With HSE06 + spin-orbit coupling, we obtain for the SiGe (Ge fraction 0.1875)/SiGe (Ge fraction 0.375) heterojunction, strained to Si (001) an electron barrier from the first layer into the second of 0.070 eV, a hole barrier from the first layer into the second of -0.194 eV, a computed first layer's gap of 0.980 eV and a computed second layer's gap of 0.856 eV.

With HSE06 + spin-orbit coupling, we obtain for the Si/SiGe (Ge fraction 0.25) heterojunction, strained to Si0.25Ge0.75 (110) an electron barrier from the first layer into the second of 0.139 eV, a hole barrier from the first layer into the second of -0.131 eV, a computed first layer's gap of 0.909 eV and a computed second layer's gap of 0.917 eV. Measurements on the interface of Si with Si0.75Ge0.25 find a conduction band offset of 20 meV, or 0.02 eV (Si0.75Ge0.25's edge is the higher, film, SiGe compressively strained on unstrained Si, type II, heavily doped, uncertainty at least 60 meV, X-ray photoelectron spectroscopy). Measurements on the interface of Si0.75Ge0.25 with Si find a valence band offset of 0.13 eV (Si0.75Ge0.25's edge is the higher).

With a dielectric-dependent hybrid + spin-orbit coupling, we obtain for the PbHf0.75Ti0.25O3/PbZr0.5Sn0.5O3 heterojunction, strained to PbZr0.5Sn0.5O3 (001) (remark: this method failed a lab check: barrier for electrons) an electron barrier from the first layer into the second of 0.137 eV.

Calculations on the InAsP (P fraction 0.3125)/InAsP (P fraction 0.6875) heterojunction, strained to InAs0.6875P0.3125 (110) with HSE06 + spin-orbit coupling yield an electron barrier from the first layer into the second of 0.107 eV, a hole barrier from the first layer into the second of 0.126 eV, a computed first layer's gap of 0.606 eV and a computed second layer's gap of 0.839 eV.

With HSE06 + spin-orbit coupling, we obtain for the InP/In0.625Al0.375As0.4375P0.5625 heterojunction, strained to InP (110) an electron barrier from the first layer into the second of 0.228 eV, a hole barrier from the first layer into the second of -0.084 eV, a computed first layer's gap of 1.384 eV and a computed second layer's gap of 1.528 eV.

Calculations on the In0.75Ga0.25As0.1875P0.8125/GaAs heterojunction, strained to GaAs (001) with HSE06 + spin-orbit coupling yield an electron barrier from the first layer into the second of 0.142 eV, a hole barrier from the first layer into the second of -0.215 eV, a computed first layer's gap of 1.377 eV and a computed second layer's gap of 1.304 eV.

With HSE06 + spin-orbit coupling, we obtain for the Hg0.125Zn0.8125Mg0.0625Se/Zn0.625Cd0.375S0.5Se0.5 heterojunction, strained to GaAs (001) an electron barrier from the first layer into the second of 0.010 eV, a hole barrier from the first layer into the second of 0.323 eV, a computed first layer's gap of 1.880 eV and a computed second layer's gap of 2.213 eV.

With HSE06 + spin-orbit coupling, we obtain for the GaAsSb (Sb fraction 0.5)/AlAsSb (Sb fraction 0.6875) heterojunction, strained to InP (001) an electron barrier from the first layer into the second of 0.367 eV, a hole barrier from the first layer into the second of 0.215 eV, a computed first layer's gap of 0.741 eV and a computed second layer's gap of 1.324 eV.

Calculations on In0.5625Al0.4375As/In0.5625Ga0.4375As0.8125P0.1875 on InP(001) with HSE06 + spin-orbit coupling yield an electron barrier from the first layer into the second of -0.362 eV, a hole barrier from the first layer into the second of -0.166 eV, a computed first layer's gap of 1.293 eV and a computed second layer's gap of 0.766 eV.

With HSE06 + spin-orbit coupling, we obtain for In0.875Al0.125As0.25Sb0.75/InSb on InSb(001) (remark: a layer has next to no gap) an electron barrier from the first layer into the second of 0.149 eV, a hole barrier from the first layer into the second of -0.035 eV, a computed first layer's gap of -0.038 eV and a computed second layer's gap of 0.077 eV.

With a dielectric-dependent hybrid + spin-orbit coupling, we obtain for the SrZr0.25Ti0.75O3/K0.5Na0.5SbO3 heterojunction, strained to K0.5Na0.5SbO3 (001) (remark: this method failed a lab check: barrier for electrons) an electron barrier from the first layer into the second of -1.988 eV.

Calculations on the SiGe (Ge fraction 0.8125)/Ge heterojunction, strained to Si (001) with HSE06 + spin-orbit coupling yield an electron barrier from the first layer into the second of 0.094 eV, a hole barrier from the first layer into the second of -0.209 eV, a computed first layer's gap of 0.571 eV and a computed second layer's gap of 0.455 eV.

With a dielectric-dependent hybrid + spin-orbit coupling, we obtain for the BiSc0.75Lu0.25O3/PbSnO3 heterojunction, strained to BiSc0.75Lu0.25O3 (001) (remark: this method failed a lab check: barrier for electrons) an electron barrier from the first layer into the second of -0.590 eV.

With a dielectric-dependent hybrid + spin-orbit coupling, we obtain for the La0.5Y0.5ScO3/BaTiO3 heterojunction, strained to La0.5Y0.5ScO3 (001) (remark: this method failed a lab check: barrier for electrons) an electron barrier from the first layer into the second of -2.806 eV.

Calculations on GaN/Al0.25Ga0.75N on GaN(10−10) with HSE06 + spin-orbit coupling yield an electron barrier from the first layer into the second of 0.243 eV, a computed first layer's gap of 3.222 eV and a computed second layer's gap of 3.620 eV. In experiments on the interface of GaN with Al0.25Ga0.75N, the conduction band offset is 0.36 eV (in size).

Calculations on the Sr0.5Pb0.5HfO3/SrSnO3 heterojunction, strained to PrScO3 (001) with a dielectric-dependent hybrid + spin-orbit coupling (remark: this method failed a lab check: barrier for electrons) yield an electron barrier from the first layer into the second of -1.270 eV.